We ran PET-MAD-S 1.6 (machine-learned potential) on a sheet of SbVC2 (-1.2% biaxial strain in its plane) and found that its strain-induced change in total energy is 5.305 meV per atom and its avg. in-plane σ2D (tension > 0) is -3.022 N/m.
We ran PET-MAD-S 1.6 (machine-learned potential) on RuSb4 (space group P21/c, #14) and found that its bulk modulus B0 is 86 GPa.
We ran PBE+D3(BJ) on ordered WS1.5Se0.5 (space group Pmn21, #31) and found that its formation enthalpy is -0.86 eV/atom.
We ran PBEsol on TiCoIr (space group Imma) (on the lattice of WCoIr) and found that its theoretical Eg is 0.00 eV.
We ran PBE on Ta3S4 (space group C2/m, #12) (+2% uniaxial strain along [100]) and found that its density of states N(E) averaged over approximately EF ± 0.2 eV is 0.401 states/eV per atom, its strain-induced change in total energy is 2.911 meV per atom and its uniaxial stress (tension positive) is 2.675 GPa.
We ran PBE on RhCo3 (space group Pmm2, #25) (+3% uniaxial strain along [001]) and found that its net magnetization is 1.42 μB/atom.
When Li2ZnTiH8 (space group P-1, #2) (-1.5% uniaxial strain along [001]) is calculated with PBEsol, the a-axis lattice constant is 5.300 Å, the b is 5.730 Å, the unit cell dimension c is 7.135 Å, the ρ is 2.310 g/cm^3, the mean nearest-neighbour (NN) spacing is 1.752 Å and the shortest H–X distance (X in the first shell) is 1.581 Å.
We ran PBEsol on CoAg2Al (space group P3m1, #156) (+1.5% uniaxial strain along [11-20]) and found that its mean atomic volume is 14.6 Å^3/atom.
When Ni3P (space group Pm-3m) is calculated with MS2, the density of states N(E) averaged over approximately EF ± 0.2 eV is 1.017 states/eV per atom and the average vF is 2.188 10⁵ m/s.
We ran RPBE on CdHg2Te3 (space group Imm2, #44) and found that its bulk modulus B0 is 38 GPa.
When W2MoS3Se3 (space group Cm, #8) (+0.75% biaxial strain in the (001) plane) is calculated with optB88-vdW, the strain-induced change in total energy is 1.661 meV per atom and the mean biaxial stress (tension positive) is 1.756 GPa.
We ran LDA on Ga5AlN6 (space group R3) and found that its theoretical Eg is 2.41 eV.